Simulation summary

1. BClBrI in #11: r2SCAN+D3(BJ) E_f -0.75 eV per atom